- Nb4MnCrB4 (niobium manganese chromium boride) (space group P4/m): rev-vdW-DF2 density of states within about 0.2 eV of the Fermi energy 0.448 states/eV per atom
- HfGeSeTe3 (space group Cmc21): PET-OMat-S+D3(BJ) (machine-learned potential) Voigt–Reuss–Hill shear modulus 23.79 GPa, VRH Young's modulus 58.72 GPa, Poisson's ratio (Voigt–Reuss–Hill average) 0.234
- ScOBr (space group Pmmn): HSE06+BSE E_B of the lowest-lying direct exciton 0.795 eV, lowest bright exciton energy 4.147 eV, index of refraction at 589 nm (excitons included) 2.115
- TaAg2Al5 intermetallic (space group I4/mmm): BLYP (remark: doubtful: it includes the strain energy of another functional's geometry) E_f -0.12 eV/atom
- FePtSe (iron platinum selenide) (space group P-3m1): HSE06+D3(BJ) density of states within about 0.2 eV of the Fermi energy 0.428 states/eV per atom, spin polarization around the Fermi energy -2.83 %, maximum local spin moment 3.166 Bohr magnetons
- AgAuIn2S4 (silver gold indium sulfide) (space group P2221): hybrid DFT (HSE06) calculated smallest valence-to-conduction band gap at the same k-point 0.803 eV, hole effective mass m_h* harmonically averaged over directions 0.297 m_e
- LuAuTe2 (space group R-3m): PET-MAD-S 1.6 (machine-learned potential) frequency of the lowest Γ-point optical mode (negative values denote imaginary frequencies) 17.78 1/cm
- CoP2O6 (space group P-31m): LAK (remark: not the ground state) maximum local spin moment 2.756 Bohr magnetons
- Lu2SiSe (space group R-3m): DFT (PBEsol) E_f -1.24 eV/atom
- Nb2TiSe6 (niobium titanium selenide) (space group C2/m): rVV10 density of states within about 0.2 eV of the Fermi energy 0.615 states/eV per atom
- Co5PdAl6 (space group Cmmm), +1% uniaxial strain along [010]: PBEsol+DMFT calculated band gap 0.00 eV
- CdHf4C2As (space group P-6m2): r²SCAN+rVV10 calculated band gap 0.00 eV